Computed values

HISS run on monoclinic HfO2 (space group P21/c), Cu on Hf's site, net spin 1 μB at charge -2 and 0 μB at charge -3 (remark: the host also self-traps holes; such values missed their lab check) finished: FWHM at 0 K of the luminescence from hole capture by a centre of charge -3 = 0.53 eV